an extra Sn atom in hydrogenated amorphous silicon nitride (SiN:H) with 20% H (charge +3, Fermi level at mid-gap, mean over cells' lowest sites) was studied in r²SCAN (remark: not checked against measurements; the glass is a bond-switching model; charge or spin leaves the guest in some cells; the guest binds to a flaw of the glass in some cells), where its solution energy relative to bulk Sn equals 5.61 eV and its incorporation energy relative to an isolated Sn atom equals 2.49 eV.

Within r2SCAN+rVV10//rev-vdW-DF2, the reaction Mo(OH)Cl4* + H* → MoCl4* + H2O* on Si-terminated Mo3Si(110) (remark: the same calculation in rev-vdW-DF2 missed its lab check; only an estimate, as no saddle converged; further bonds break past the saddle) is found to have an activation energy relative to the separately adsorbed reactants of 1.51 eV.

Within GGA-PBEsol, the MnP-type NiSi(010) / 12.3 C atoms per nm² / MnP-type NiSi(010) junction (listed from the bottom up, close-packed rows parallel) (remark: the same calculation in r2SCAN missed its lab check; an idealized interface; the parted faces rebuild; a lower structure may exist) is found to have a W_sep,min of 2.75 J/m^2.

A surface N atom (bonded to 2 H and Si, and to Hf of the adsorbate; 0.2 Å above the adsorbate-free surface's top heavy atom) beside the adsorbed product of the step N-H* + Hf(NEt2)4 → N-Hf(NEt2)3* + HNEt2 on β-Si3N4(0001) with 6.0 NH2 and 6.0 NH per nm² (coverage 0.67 per nm²) was studied in r2SCAN ΔSCF on r2SCAN+rVV10 geometries (remark: its lab check passed, but had no case like this; the product may have lower forms), where its BE(N 1s) relative to E_vac of the surface prior to adsorption (single-line experimental calibration) equals 402.52 eV, its N 1s BE shift from the substrate signal equals 2.10 eV, its initial-state contribution to the N 1s core-level shift relative to the substrate peak equals 1.47 eV and its N 1s core-level shift from the substrate line (final-state part only) equals 0.63 eV.

Within RPBE//r2SCAN+rVV10, the reaction Hf(OiPr)4 → C12H27HfO4* + H* (by C-H scission; Hf(OiPr)4 = tetraisopropoxohafnium) on pristine Ru(0001) (1.57 nm² cell) (remark: not checked against measurements) is found to have an adsorbed-product state energy with respect to the isolated reactants of 0.81 eV.

Within r2SCAN molecular dynamics, one impact of a neutral 14.3 eV Xe atom on pristine Pt(111) (incident at 45° from the normal, on a line that passes 0.44 Å from Pt at the top and 1.89 Å from Pt at the top, slab at 0 K) (remark: one trajectory, not a mean) is found to have a deepest penetration of the xenon projectile beneath the uppermost slab atom (negative if it stays above that atom) of -1.58 Å, a minimum projectile–Pt separation during the impact of 1.96 Å and a maximum E_recoil over all Pt atoms of the slab of 5.91 eV.

Within a collision-limit estimate on ωB97M-V//PBE0-D3(BJ), the gas-phase reaction Hf(SiCl3)(NMe2)3 → Hf(NMe2)3 + SiCl3 (remark: not checked against measurements) is found to have a log10 of the upper limit to the high-pressure-limit rate constant (s⁻¹) at 200 °C of -18.5, a log10 of the upper limit to the high-pressure-limit rate constant (s⁻¹) at 300 °C of -11.8 and a log10 of the upper limit to the high-pressure-limit rate constant (s⁻¹) at 400 °C of -7.1.

Within r2SCAN+rVV10//rev-vdW-DF2, SiH4 on the (0001) surface of cobalt (remark: the same calculation in rev-vdW-DF2 missed its lab check; some starts fell apart, so it may be short-lived) is found to have an adsorbate binding energy (negative = attractive) of -2.02 eV.

An O atom (bonded to 2 In and 1 Ga; 3.69 Å from the defect) at interstitial H (charge +1; as a hydroxyl; nearest metals Zn at 2.5 Å, In at 2.8 Å, In at 2.8 Å, Ga at 3.0 Å and In at 3.1 Å) in amorphous InGaZnO4 (cooled at 270 K/ps) was studied in r²SCAN (remark: such values missed their lab check; a learned potential made the glass), where its C_Q (e²qQ/h) of ¹⁷O equals 5.45 MHz and its EFG asymmetry parameter η equals 0.22.

the reactant complex of the gas-phase protolysis MoO2Br2 + CH3CH(CH3)OH → MoO2(CH3CH(CH3)O)Br + HBr (singlet) was studied in ωB97M-V//ωB97X-D3(BJ) (remark: not checked against measurements), where its enthalpy change from the free reactants at 298 K equals -53.4 kJ/mol.

MoCl5 adsorbed on hydroxylated monoclinic HfO2(-111), with 2.3 terminal OH, 2.3 bridging OH and 2.3 H2O per nm² (coverage 0.76 per nm², intact) was studied in r2SCAN+rVV10 (remark: partly dissociated, with a bond stretched by over 18%; a bond of the surface opens), where its net QTAIM charge of the adsorbate equals -0.61 e, its ΔE_vac on adsorption equals 1.00 eV and its absolute value of the Hirshfeld magnetic moment on the adsorbate equals 1.04 Bohr magnetons.

Within r²SCAN, Ge solute atom at the [001] symmetric tilt Σ5 (310) grain boundary in face-centred cubic Cu (substituting on the most compressed Cu site, one solute atom per 0.81 nm²) (remark: this method missed its lab check) is found to have a solute segregation energy, referenced to a substitutional site in bulk Cu (negative values favour segregation) of -0.37 eV.